Simulation summary

Q: What does r²SCAN give for La2W2O9 (space group P-1)?
A: The strongest infrared line wavenumber is 557 cm⁻¹, the integrated IR intensity (strongest peak) is 1454 km/mol, the IR intensity summed over all modes is 14240 km/mol and the largest ωLO among the polar modes is 921 cm⁻¹.

Task: estimate the r²SCAN result for tetragonal Cu2HgSiSe4 (space group I-42m).
Answer: Cu RMS displacement per axis at 0 K 0.055 Å, Hg RMS displacement per axis at 0 K 0.044 Å, Si RMS displacement per axis at 0 K 0.049 Å and Se RMS displacement per axis at 0 K 0.043 Å

Task: estimate the r²SCAN + spin-orbit coupling result for negative charge carriers (e⁻) in tetragonal Sr2TiO3F2 (space group P4/nmm).
Answer: maximum S²σ/τ at 300 K 7.3 ×10¹⁰ W/(m K² s), maximum S²σ/τ at 600 K 14 ×10¹⁰ W/(m K² s) and maximum S²σ/τ at 900 K 20 ×10¹⁰ W/(m K² s)

Q: What does r²SCAN give for orthorhombic NaCN2H (space group Pbcm)?
A: The total (electronic + ionic) dielectric constant is 6.